Simulation summary

- Ga replacing As near the interface between an Al2O3 overlayer and In0.5Ga0.5As(110), 9.1 Å into the In0.5Ga0.5As from interface 2, the lower (110) face of In0.5Ga0.5As against Al2O3, at a site bonded to 2 Ga + 2 In: HISS (remark: one site in one model; one charge is only metastable; the same calculation in HSE06 missed its lab check) +2/+1 trap level above the In0.5Ga0.5As valence band edge -0.18 eV